* amorphous oxide of In and Zn in the atomic ratio 1:3, O atom (bonded to 1 In and 3 Zn; 2.56 Å from the defect) at an O vacancy holding one H (charge +1; as H on metal; the missing O was bonded to 1 In and 3 Zn; nearest metals In at 1.9 Å, Zn at 2.0 Å, Zn at 2.0 Å, Zn at 2.3 Å and Zn at 3.4 Å): HSE06 on r2SCAN geometries (remark: such values missed their lab check; a learned potential made the glass; includes a lasting rearrangement of the glass) quadrupole coupling C_Q of ¹⁷O -2.08 MHz
* non-crystalline In–Ga–Zn oxide with [In]:[Ga]:[Zn] = 1:4:1, O atom (bonded to 2 Ga and 2 Zn; 3.61 Å from the defect) at interstitial H (charge -1; as H on metal; nearest metals Ga at 1.6 Å, Ga at 2.9 Å, Ga at 3.1 Å, In at 3.2 Å and In at 3.2 Å): r2SCAN (remark: such values missed their lab check; a learned potential made the glass; usually not the lowest form at this charge; includes a lasting rearrangement of the glass) quadrupole coupling C_Q of ¹⁷O -2.45 MHz, field-gradient asymmetry η 0.51
* non-crystalline In–Ga–Zn oxide with [In]:[Ga]:[Zn] = 4:1:1, O atom (bonded to 4 In at 2.11 to 2.64 Å), defect-free, melt-quenched sample 4: r2SCAN (remark: such values missed their lab check; a learned potential made the glass) quadrupole coupling C_Q of ¹⁷O -2.18 MHz, field-gradient asymmetry η 0.55
* non-crystalline In–Ga–Zn oxide with [In]:[Ga]:[Zn] = 4:2:3, O atom (bonded to 2 In and 1 Ga at 1.87 to 2.14 Å), defect-free, melt-quenched sample 2: r2SCAN with semicore states (remark: such values missed their lab check; a learned potential made the glass; the sign means little, as η is near 1) quadrupole coupling C_Q of ¹⁷O 4.31 MHz
* non-crystalline In–Ga–Zn oxide with [In]:[Ga]:[Zn] = 1:3:2, O atom (neighbours Ga at 1.85 Å (which has 4 O), Ga at 1.86 Å (4 O), Zn at 2.22 Å (4 O), Zn at 2.24 Å (4 O); 2.52 Å from the defect) at an O vacancy holding one H (charge +1; as H on metal; the missing O was bonded to 1 Ga and 3 Zn; nearest metals Ga at 1.7 Å, Zn at 2.1 Å, Zn at 2.1 Å, Zn at 2.3 Å and Ga at 3.0 Å): LAK on r2SCAN geometries (remark: such values missed their lab check; a learned potential made the glass) quadrupole coupling C_Q of ¹⁷O 3.45 MHz, field-gradient asymmetry η 0.71
* amorphous oxide of In and Ga in the atomic ratio 3:1, O atom (bonded to 3 In at 2.00 to 2.10 Å), defect-free, melt-quenched sample 2: r2SCAN (remark: such values missed their lab check; a learned potential made the glass) quadrupole coupling C_Q of ¹⁷O 4.73 MHz, field-gradient asymmetry η 0.27
* amorphous In-Ga-Zn oxide (In:Ga:Zn = 2:1:3), O atom (bonded to 2 In and 2 Zn; to 2 In and 1 Zn without the defect; 3.13 Å from the defect) at an O vacancy holding one H (charge +1; as H on metal; the missing O was bonded to 2 In and 2 Zn; nearest metals In at 1.9 Å, Zn at 1.9 Å, In at 2.4 Å, Zn at 2.4 Å and Zn at 3.7 Å): r2SCAN (remark: such values missed their lab check; a learned potential made the glass; the sign means little, as η is near 1) quadrupole coupling C_Q of ¹⁷O 3.23 MHz, field-gradient asymmetry η 0.95
* non-crystalline InGaZnO4 formed by cooling at 270 kelvin per picosecond, O atom (bonded to 2 In, 1 Ga and 1 Zn; to 1 In, 1 Ga and 1 Zn without the defect; 2.81 Å from the defect) at interstitial H (charge -1; as H on metal; nearest metals In at 1.8 Å, In at 2.8 Å, Zn at 3.1 Å, Ga at 3.1 Å and Zn at 3.3 Å): r2SCAN (remark: such values missed their lab check; a learned potential made the glass; usually not the lowest form at this charge) quadrupole coupling C_Q of ¹⁷O 2.44 MHz, field-gradient asymmetry η 0.36
* amorphous oxide of In and Ga in the atomic ratio 1:2, O atom (bonded to 2 In and 1 Ga; 3.27 Å from the defect) at interstitial H (charge +1; as a hydroxyl; nearest metals Ga at 2.5 Å, In at 2.6 Å, In at 2.6 Å, In at 2.9 Å and In at 2.9 Å): LAK on r2SCAN geometries (remark: such values missed their lab check; a learned potential made the glass; includes a lasting rearrangement of the glass) quadrupole coupling C_Q of ¹⁷O 4.86 MHz
* non-crystalline In–Ga–Zn oxide with [In]:[Ga]:[Zn] = 10:1:1, O atom (bonded to 3 In; 3.84 Å from the defect) at interstitial H (charge -1; as a hydroxyl; nearest metals In at 2.5 Å, In at 2.6 Å, In at 2.8 Å, In at 2.8 Å and Zn at 3.4 Å): r2SCAN (remark: such values missed their lab check; a learned potential made the glass; it may ionize in a larger cell; metals trap two of the electrons, and in HSE06 such forms are almost never as stable as charge +1) quadrupole coupling C_Q of ¹⁷O 4.70 MHz, field-gradient asymmetry η 0.32
* amorphous oxide of In and Zn in the atomic ratio 1:5, O atom (bonded to 1 In and 3 Zn at 1.95 to 2.22 Å), defect-free, melt-quenched sample 2: r2SCAN (remark: such values missed their lab check; a learned potential made the glass) quadrupole coupling C_Q of ¹⁷O 2.15 MHz, field-gradient asymmetry η 0.38
* non-crystalline In–Ga–Zn oxide with [In]:[Ga]:[Zn] = 2:3:1, O atom (bonded to 2 In and 2 Zn; 3.18 Å from the defect) at interstitial H (charge -1; as H on metal; nearest metals In at 1.8 Å, Ga at 1.8 Å, Zn at 2.8 Å, Ga at 3.0 Å and In at 3.1 Å): HSE06 on r2SCAN geometries (remark: such values missed their lab check; a learned potential made the glass; usually not the lowest form at this charge) quadrupole coupling C_Q of ¹⁷O 2.74 MHz
* non-crystalline In–Ga–Zn oxide with [In]:[Ga]:[Zn] = 1:1:2, O atom (bonded to 1 Ga and 3 Zn; 3.84 Å from the defect) at interstitial H (charge -1; as H on metal; nearest metals Zn at 1.7 Å, Zn at 1.8 Å, Ga at 2.2 Å, Zn at 2.9 Å and Zn at 3.1 Å): r2SCAN (remark: such values missed their lab check; a learned potential made the glass; usually not the lowest form at this charge; includes a lasting rearrangement of the glass) quadrupole coupling C_Q of ¹⁷O 2.18 MHz, field-gradient asymmetry η 0.59
* non-crystalline In–Ga–Zn oxide with [In]:[Ga]:[Zn] = 3:1:1, O atom (bonded to 4 In; 3.67 Å from the defect) at an O vacancy holding one H (charge +1; as H on metal; the missing O was bonded to 2 In, 1 Ga and 1 Zn; nearest metals Ga at 1.9 Å, In at 2.4 Å, In at 2.5 Å, Zn at 2.6 Å and In at 3.4 Å): r2SCAN (remark: such values missed their lab check; a learned potential made the glass) quadrupole coupling C_Q of ¹⁷O -2.96 MHz, field-gradient asymmetry η 0.37
* amorphous oxide of Ga and Zn in the atomic ratio 1:1, O atom (bonded to 2 Ga and 1 Zn at 1.82 to 1.93 Å), defect-free, melt-quenched sample 1: LAK on r2SCAN geometries (remark: such values missed their lab check; a learned potential made the glass) quadrupole coupling C_Q of ¹⁷O 5.08 MHz
* amorphous In-Ga-Zn oxide (In:Ga:Zn = 2:1:1), O atom (bonded to 1 In, 1 Ga and 1 Zn; 2.59 Å from the defect) at interstitial H (charge -1; as H on metal; nearest metals In at 1.7 Å, In at 2.1 Å, Zn at 2.5 Å, In at 3.2 Å and In at 3.4 Å): HSE06 on r2SCAN geometries (remark: such values missed their lab check; a learned potential made the glass; usually not the lowest form at this charge; includes a lasting rearrangement of the glass) quadrupole coupling C_Q of ¹⁷O 3.61 MHz
* amorphous In-Zn oxide (In:Zn = 1:2), O atom (bonded to 3 In and 1 Zn at 1.99 to 2.35 Å), defect-free, quenched sample 2: r2SCAN (remark: such values missed their lab check; a learned potential made the glass) quadrupole coupling C_Q of ¹⁷O 2.19 MHz, field-gradient asymmetry η 0.44
* a-Ga2O3, O atom (bonded to 3 Ga; 2.59 Å from the defect) at an O vacancy (charge 0; the missing O was bonded to 3 Ga; nearest metals Ga at 1.5 Å, Ga at 1.7 Å, Ga at 2.2 Å, Ga at 3.3 Å and Ga at 3.5 Å): LAK on r2SCAN geometries (remark: such values missed their lab check; a learned potential made the glass) quadrupole coupling C_Q of ¹⁷O 5.29 MHz
* a-In2O3, O atom (bonded to 4 In at 2.06 to 2.57 Å), defect-free, melt-quenched sample 3: LAK on r2SCAN geometries (remark: such values missed their lab check; a learned potential made the glass) quadrupole coupling C_Q of ¹⁷O 3.03 MHz
* amorphous oxide of In and Zn in the atomic ratio 5:1, O atom (bonded to 4 In at 2.16 to 2.29 Å), defect-free, melt-quenched sample 2: r2SCAN (remark: such values missed their lab check; a learned potential made the glass; the sign means little, as η is near 1) quadrupole coupling C_Q of ¹⁷O 1.46 MHz, field-gradient asymmetry η 0.92
* amorphous In-Ga oxide (In:Ga = 1:5), O atom (bonded to 3 Ga at 1.84 to 1.95 Å) (the lower in coupling of 2 such), defect-free, quenched sample 2: LAK on r2SCAN geometries (remark: such values missed their lab check; a learned potential made the glass) quadrupole coupling C_Q of ¹⁷O 4.62 MHz
* non-crystalline In–Ga–Zn oxide with [In]:[Ga]:[Zn] = 1:3:6, O atom (bonded to 1 In, 2 Ga and 1 Zn at 1.86 to 2.46 Å), defect-free, melt-quenched sample 4: LAK on r2SCAN geometries (remark: such values missed their lab check; a learned potential made the glass) quadrupole coupling C_Q of ¹⁷O 2.34 MHz
* amorphous In-Ga-Zn oxide (In:Ga:Zn = 5:1:6), O atom (bonded to 4 In; 3.40 Å from the defect) at an O vacancy holding one H (charge -1; as H on metal; the missing O was bonded to 4 In; nearest metals In at 1.7 Å, In at 2.2 Å, In at 2.3 Å, In at 2.6 Å and In at 3.7 Å): HSE06 on r2SCAN geometries (remark: such values missed their lab check; a learned potential made the glass; it may ionize in a larger cell; metals trap two of the electrons, and in HSE06 such forms are almost never as stable as charge +1) quadrupole coupling C_Q of ¹⁷O -1.51 MHz
* non-crystalline In–Ga–Zn oxide with [In]:[Ga]:[Zn] = 5:1:3, O atom (bonded to 3 In and 1 Zn; 3.02 Å from the defect) at an O vacancy holding two H (charge +2; as one H on metal and a hydroxyl; the missing O was bonded to 2 In and 1 Zn; nearest metals In at 2.0 Å, In at 2.1 Å, Zn at 2.3 Å, In at 3.2 Å and Zn at 3.3 Å): LAK on r2SCAN geometries (remark: such values missed their lab check; a learned potential made the glass) quadrupole coupling C_Q of ¹⁷O -1.25 MHz
* non-crystalline In–Ga–Zn oxide with [In]:[Ga]:[Zn] = 3:1:2, O atom (bonded to 2 In and 2 Zn; 3.77 Å from the defect) at interstitial H (charge +1; as a hydroxyl; nearest metals In at 2.6 Å, In at 2.6 Å, In at 2.7 Å, Ga at 2.8 Å and Ga at 2.9 Å): HSE06 on r2SCAN geometries (remark: such values missed their lab check; a learned potential made the glass) quadrupole coupling C_Q of ¹⁷O -2.49 MHz
* non-crystalline In–Ga–Zn oxide with [In]:[Ga]:[Zn] = 2:2:1, O atom (bonded to 2 In, 1 Ga and 1 Zn at 2.02 to 2.20 Å), defect-free, melt-quenched sample 7: HSE06 on r2SCAN geometries (remark: such values missed their lab check; a learned potential made the glass) quadrupole coupling C_Q of ¹⁷O 3.02 MHz